Computed values

PBEsol+D3(BJ) predicts that Ga₃InTeSe₃ (space group P3m1, trigonal) (under biaxial strain of -1.6% in the (0001) plane) has a calculated lowest direct band-gap energy E_dir of 0.649 eV.